Pr3CeK4S8 (R-3m); HSE06 hybrid DFT (remark: 4f levels left out); calculated VBM–CBM gap: 2.87 eV
Ti2CoCu (Fm-3m); r2SCAN meta-GGA; Im ε_inter at ħω = 0.5 eV: 64; Im ε_inter at ħω = 0.75 eV: 49; Im ε_inter at ħω = 1 eV: 31; Im ε_inter at ħω = 1.25 eV: 23; Im ε_inter at ħω = 1.5 eV: 15; Im ε_inter at ħω = 2 eV: 14
CaRh4Sb2 (P42/mnm); r2SCAN meta-GGA; plasma frequency: 3.80 eV; √⟨v_F²⟩: 4.17 ×10⁵ m/s; ρ0λ product: 14.8 ×10⁻¹⁶ Ω m²; lowest Drude plasma frequency: 2.68 eV; maximum plasma frequency: 5.38 eV; ρλ product along the best axis: 7.32 ×10⁻¹⁶ Ω m²
Ga7Zn2Mg (Cmmm); r2SCAN meta-GGA; Zn 3d electron count per atom (filled states): 9.9; centroid of the occupied Zn 3d PDOS (EF = 0): -7.69 eV; Ga 4s electron count per atom (filled states): 1.3; centroid of the occupied Ga 4s PDOS (EF = 0): -5.97 eV; Ga 4p electron count per atom (filled states): 2.2; centroid of the occupied Ga 4p PDOS (EF = 0): -3.69 eV
CoDySi (Pnma); r2SCAN meta-GGA; formation energy: -0.69 eV/atom
MgIn12Ga7 (R-3); r2SCAN meta-GGA; mean Bader effective charge QB of Mg: 1.54 e; mean Bader effective charge QB of In: 0.04 e; mean Bader effective charge QB of Ga: -0.29 e
GaY2Si2 (Immm); r2SCAN meta-GGA; shortest Si–Si bond length: 2.39 angstrom; shortest Ga–Si distance: 2.67 angstrom; shortest Y–Si distance: 3.00 angstrom
CsUP2O8 (C2/m); r²SCAN+U; magnetic moment on the uranium atom: 0.90 Bohr magnetons
ordered Rb0.5Na0.5FeBr4 (C2/m); r²SCAN+U+rVV10; electron density-of-states effective mass: 25 m0; electron effective density of states (Nc) at 300 K: 3.1e+21 cm⁻³; E(next same-spin CB) − E(lowest CB): 0.00 eV; hole eff. mass: 4.3 m0; hole DOS mass mdh: 5.2 m0; effective density of states in the valence band at 300 K: 3e+20 cm⁻³
C10H12Cl4MnN2 (P-1); r²SCAN+rVV10; atomic volume: 12.3 Å³ per atom
Ga4Cu3NiCa2 (P-4m2); r2SCAN meta-GGA; Ga 4p electron count per atom (filled states): 2.7; centroid of the occupied Ga 4p PDOS (EF = 0): -2.68 eV
Nb2Rh5Pt5 (C2/m); r2SCAN meta-GGA; plasma frequency: 3.43 eV; √⟨v_F²⟩: 2.79 ×10⁵ m/s; ρ0λ product: 13.2 ×10⁻¹⁶ Ω m²; lowest Drude plasma frequency: 2.98 eV; maximum plasma frequency: 3.72 eV; ρλ product along the best axis: 10.7 ×10⁻¹⁶ Ω m²
Ag4CuY5 (P4/mmm); r2SCAN meta-GGA; worst-axis ρ0λ: 18.1 ×10⁻¹⁶ Ω m²
CoYLiF6 (P42nm); HSE06 hybrid DFT; magnitude of the largest Co magnetic moment within atomic spheres: 2.66 Bohr magnetons
NpPbNa2S4 (P2/m); r2SCAN meta-GGA; mean Na Bader volume: 9.8 Å^3; mean Pb Bader volume: 24.1 Å^3; mean Np Bader volume: 19.5 Å^3; mean S Bader volume: 32.7 Å^3
MgHfCu4 (F-43m); r2SCAN meta-GGA (remark: metallic, and in good metals electrons carry most of the heat); B/G ratio: 2.02; longitudinal acoustic velocity: 4.97 km/s; shear wave velocity: 2.71 km/s; mean sound velocity vm: 3.03 km/s; ΘD: 373 K; κph,min: 0.99 W/m·K
SnCa2Se4 (Cmmm); r²SCAN+rVV10; energy separation between the two highest valence bands: 0.12 eV
CrMg14Sb (P-6m2); r2SCAN meta-GGA; Vzz(Sb): 4.99 ×10²¹ V/m²; EFG asymmetry (Sb): 0.11; Sb quadrupolar coupling constant CQ (absolute value): 65.5 MHz; highest Sb NQR frequency: 19.6 MHz
ordered TlBr0.5Cl0.5 (Fm-3m); r2SCAN meta-GGA; r²SCAN energy gap without spin-orbit interaction: 2.26 eV
Fr5BrF4 (C2/m); r²SCAN+rVV10; shortest Fr–F distance: 2.96 angstrom; shortest Fr–Br distance: 3.51 angstrom
AmK3Si2O7 (Cmcm); r2SCAN meta-GGA; electron effective mass along a: 5.7 m0
RhInBr6 (C2); r²SCAN+rVV10; hole DOS mass mdh: 5.1 m0; effective density of states in the valence band at 300 K: 2.9e+20 cm⁻³; energy separation between the two highest valence bands: 0.14 eV
GaZnCuNi (F-43m); r2SCAN meta-GGA; formation energy: -0.21 eV/atom
AuPdScY (Amm2); r2SCAN meta-GGA; N(EF) with SOC: 0.57 per eV per atom